Simulation summary

We ran G0W0 from r2SCAN on monoclinic Bi3Se2S2 in C2/m and found that its hot-electron lifetime at 2 eV (G0W0) is 4.6 fs, its electron λ_inel (2 eV, G₀W₀) is 1.7 nm, its electron λ_inel (5 eV, G₀W₀) is 1.4 nm, its hot-hole lifetime at 2 eV (G0W0) is 17.8 fs and its hole IMFP at 2 eV (G0W0) is 4.4 nm.
We ran G0W0 from r2SCAN on Heusler Pd2HfSn in Fm-3m and found that its hot-electron lifetime at 2 eV (G0W0) is 8.0 fs, its electron λ_inel (2 eV, G₀W₀) is 2.9 nm, its electron λ_inel (5 eV, G₀W₀) is 1.0 nm, its hot-hole lifetime at 2 eV (G0W0) is 5.2 fs and its hole IMFP at 2 eV (G0W0) is 2.5 nm.
We ran G0W0 from r2SCAN on Y5AlTe4 in I4/m and found that its hot-electron lifetime at 2 eV (G0W0) is 5.1 fs, its electron λ_inel (2 eV, G₀W₀) is 1.6 nm and its electron λ_inel (5 eV, G₀W₀) is 0.6 nm.
When monoclinic Hg4In5Te in C2/m is calculated with G0W0 from r2SCAN, the hot-electron lifetime at 2 eV (G0W0) is 9.8 fs, the electron λ_inel (2 eV, G₀W₀) is 9.9 nm, the electron λ_inel (5 eV, G₀W₀) is 2.2 nm, the hot-hole lifetime at 2 eV (G0W0) is 9.6 fs and the hole IMFP at 2 eV (G0W0) is 6.4 nm.
We ran G0W0 from r2SCAN on hexagonal trinickel nitride and found that its hot-electron lifetime at 2 eV (G0W0) is 4.7 fs, its electron λ_inel (2 eV, G₀W₀) is 1.4 nm, its electron λ_inel (5 eV, G₀W₀) is 0.6 nm, its hot-hole lifetime at 2 eV (G0W0) is 1.9 fs and its hole IMFP at 2 eV (G0W0) is 0.2 nm.
We ran G0W0 from r2SCAN on tetragonal MgNiAl3 in P4/mmm and found that its hot-electron lifetime at 2 eV (G0W0) is 11.4 fs, its electron λ_inel (2 eV, G₀W₀) is 11.4 nm, its electron λ_inel (5 eV, G₀W₀) is 2.96 nm, its hot-hole lifetime at 2 eV (G0W0) is 6.9 fs and its hole IMFP at 2 eV (G0W0) is 1.7 nm.
When orthorhombic Sc3As2Se in Immm is calculated with G0W0 from r2SCAN, the hot-electron lifetime at 2 eV (G0W0) is 3.8 fs, the electron λ_inel (2 eV, G₀W₀) is 0.8 nm, the electron λ_inel (5 eV, G₀W₀) is 0.7 nm, the hot-hole lifetime at 2 eV (G0W0) is 16.4 fs and the hole IMFP at 2 eV (G0W0) is 6.7 nm.
We ran G0W0 from r2SCAN on monoclinic RhBi2 in P21/c and found that its hot-electron lifetime at 2 eV (G0W0) is 10.8 fs, its electron λ_inel (2 eV, G₀W₀) is 5.8 nm, its electron λ_inel (5 eV, G₀W₀) is 1.2 nm, its hot-hole lifetime at 2 eV (G0W0) is 10.5 fs and its hole IMFP at 2 eV (G0W0) is 1.9 nm.
We ran G0W0 from r2SCAN on hexagonal Zr4GaC3 in P63/mmc and found that its hot-electron lifetime at 2 eV (G0W0) is 11.1 fs, its electron λ_inel (2 eV, G₀W₀) is 4.3 nm, its electron λ_inel (5 eV, G₀W₀) is 0.9 nm, its hot-hole lifetime at 2 eV (G0W0) is 15.0 fs and its hole IMFP at 2 eV (G0W0) is 4.1 nm.
We ran G0W0 from r2SCAN on monoclinic Zr2RhCu in P21/m and found that its hot-electron lifetime at 2 eV (G0W0) is 4.96 fs, its electron λ_inel (2 eV, G₀W₀) is 1.4 nm, its electron λ_inel (5 eV, G₀W₀) is 0.5 nm, its hot-hole lifetime at 2 eV (G0W0) is 7.0 fs and its hole IMFP at 2 eV (G0W0) is 1.4 nm.
We ran G0W0 from r2SCAN on tetragonal Y4Si3Se in I4/mmm (start: r²SCAN) and found that its hot-electron lifetime at 2 eV (G0W0) is 7.9 fs, its electron λ_inel (2 eV, G₀W₀) is 5.9 nm, its hot-hole lifetime at 2 eV (G0W0) is 1.4 fs, its hole IMFP at 2 eV (G0W0) is 0.4 nm and its electron λ_inel (5 eV, G₀W₀) is 0.9 nm.
We ran G0W0 from r2SCAN on tetragonal Ti2TaCo in P4/mmm and found that its hot-electron lifetime at 2 eV (G0W0) is 4.2 fs, its electron λ_inel (2 eV, G₀W₀) is 1.3 nm, its electron λ_inel (5 eV, G₀W₀) is 0.4 nm, its hot-hole lifetime at 2 eV (G0W0) is 5.7 fs and its hole IMFP at 2 eV (G0W0) is 1.2 nm.
We ran G0W0 from r2SCAN on monoclinic Li6Cd3In in P21/m and found that its hot-electron lifetime at 2 eV (G0W0) is 6.6 fs, its electron λ_inel (2 eV, G₀W₀) is 5.6 nm, its electron λ_inel (5 eV, G₀W₀) is 1.29 nm, its hot-hole lifetime at 2 eV (G0W0) is 4.2 fs and its hole IMFP at 2 eV (G0W0) is 2.3 nm.
We ran G0W0 from r2SCAN on hexagonal KTaSe3 in P63mc and found that its hot-electron lifetime at 2 eV (G0W0) is 3.7 fs, its electron λ_inel (2 eV, G₀W₀) is 0.9 nm, its electron λ_inel (5 eV, G₀W₀) is 1.2 nm, its hot-hole lifetime at 2 eV (G0W0) is 2.7 fs and its hole IMFP at 2 eV (G0W0) is 0.8 nm.
When MgZn2-type HfAl2 is calculated with G0W0 from r2SCAN, the hot-electron lifetime at 2 eV (G0W0) is 8.19 fs, the electron λ_inel (2 eV, G₀W₀) is 3.9 nm, the electron λ_inel (5 eV, G₀W₀) is 0.9 nm, the hot-hole lifetime at 2 eV (G0W0) is 6.2 fs and the hole IMFP at 2 eV (G0W0) is 2.9 nm.
We ran G0W0 from r2SCAN on RuZn in P-6m2 and found that its hot-electron lifetime at 2 eV (G0W0) is 5.3 fs, its electron λ_inel (2 eV, G₀W₀) is 3.7 nm, its electron λ_inel (5 eV, G₀W₀) is 1.9 nm, its hot-hole lifetime at 2 eV (G0W0) is 4.0 fs and its hole IMFP at 2 eV (G0W0) is 1.7 nm.